The V_Ge^× defect (site 3 of 4) in Ge4Bi3InTe10 (space group Pm) (36-atom supercell, referenced to the pure elements) was studied in r²SCAN (remark: doubtful: it includes the strain energy of another functional's geometry), where its energy of formation equals 0.7 eV.

Ti3S5Te (space group P31m) was studied in PBEsol+DMFT, where its largest screened d-shell local moment in the paramagnetic phase equals 0.000 μ_B, its maximum short-time (τ = 0) d-shell moment equals 1.465 μ_B and its quasiparticle mass enhancement equals 1.078.

The Co_Zr defect in ZrS3 (space group P21/m) (1/8 substitution) was studied in rVV10, where its net spin magnetization integrated over the cell equals 1 μ_B and its maximum site-projected spin moment equals 0.559 μ_B.

Within GAM, the (010) surface plane of Nb3As2P (space group Imm2) (slab thickness = 5.1 Å) is found to have a calculated VBM–CBM gap of 0.0 eV.

The Sc_Be defect (site 2 of 2) in BeP2 (space group C2/c) (1/8 substitution) was studied in GGA-PBEsol, where its lattice parameter a equals 10.05 angstrom, its b lattice parameter equals 10.04 angstrom, its unit cell dimension c equals 8.051 angstrom, its average distance from the dopant site to its 4 nearest neighbors equals 2.535 angstrom and its ΔV_atom/V_atom equals 2.153 %.

AgCuF3 (space group Pnma) was studied in WC, where its total magnetic moment per atom equals 0.0 μB/atom.

The Co_Ga defect in Ga2S2Te (space group I41md) (1/16 substitution) was studied in DD-RSH-CAM, where its calculated widest band gap in the vicinity of the Fermi level equals 2.441 eV, its net spin magnetization integrated over the cell equals 2 μ_B and its maximum site-projected spin moment equals 2.744 μ_B.

The Si_Ga defect (site 1 of 3) in ScGa3Al3N7 (space group R3m) (8.33% Si-doped) was studied in HSE06 (remark: doubtful: the run may have ended in a false, metastable or unconverged electronic or spin state), where its calculated occupied-unoccupied gap equals 0.000 eV.